Computed values

1. hexagonal CaAuAl [P-62m]: PET-OMAD-S (machine-learned potential) bulk modulus K 70 GPa
2. orthorhombic Zr<sub>6</sub>NbBi [Amm2]: DFT-r2SCAN Debye temperature from elastic wave velocities 215.2 K
3. Co2CuAl3 [P4/mmm], (110) surface, 4.0 Å film: DFT-r2SCAN (remark: doubtful) spin polarization around the Fermi energy -16.50 %
4. Ni<sub>4</sub>Au<sub>2</sub>Sn<sub>7</sub>, (001)-cut slab, thickness ≈ 8 Å, indices referred to the ordered cell, Pb substituted for the outermost Sn: DFT-PBEsol E<sub>vac</sub> − E<sub>F</sub> 4.47 eV
5. orthorhombic Ti<sub>3</sub>GaO [Cmcm], (110) face, 11.8 Å thick: DFT (LDA) DOS within ~0.2 eV of E<sub>F</sub> 0.914 states/eV per atom
6. orthorhombic Bi<sub>2</sub>S<sub>2</sub>Se [Immm]: LAK calculated direct gap E<sub>g</sub>,dir 1.489 eV
7. rhombohedral Ti<sub>2</sub>Co<sub>3</sub>Al<sub>2</sub> [R3m]: DFT-PBEsol volume per atom 13.0 Å^3/atom
8. tetragonal LaAl<sub>3</sub>Si [I4mm]: DFT-r2SCAN DOS within ~0.4 eV of E<sub>F</sub> 0.423 states/eV per atom
9. delafossite AgInO2 [R-3m]: DFT-HSE06 calculated maximum gap around the Fermi energy 1.628 eV, calculated energy gap between occupied and unoccupied states 1.628 eV [measured: band gap = 1.92 eV (α, delafossite)]
10. triclinic Rb<sub>9</sub>BaCu<sub>2</sub>Sb<sub>4</sub> [P1], middle impurity pair: DFT-PBEsol (remark: doubtful: the reference from which the result counts may be unsound) pair binding energy (negative = bound) -0.624 eV
11. TiAu2Al [P4/mmm], (110) surface, 8.6 Å film: DFT-r2SCAN net spin moment 0.34 μB/atom
12. Ba6IrPtAu2 [R3]: DFT-HSE06 DOS within ~0.4 eV of E<sub>F</sub> 0.550 states/eV per atom
13. tetragonal NbVB [I4/mmm], (100) face, 8.2 Å thick: DFT-HSE06 DOS within ~0.2 eV of E<sub>F</sub> 0.538 states/eV per atom
14. α-nickel molybdate: DFT (LDA) (remark: doubtful: it includes the strain energy of another functional's geometry) E<sub>form</sub> -1.69 eV per atom [measured: formation enthalpy = -251.3 kcal/mol (298 K)]
15. orthorhombic AgCu<sub>2</sub>PS<sub>4</sub> [Pmn2<sub>1</sub>], Sb<sub>S</sub> (site 1 of 3), sublattice concentration 1/16: DFT-HSE06 (remark: doubtful: it includes the strain energy of another functional's geometry) substitution energy E<sub>sub</sub> 2.15 eV
16. γ-zirconium monohydride [P4<sub>2</sub>/mmc], (101) face, 8.1 Å thick: DFT-r2SCAN slab thickness between the outermost nuclei 7.060 angstrom, min. internuclear distance 1.987 angstrom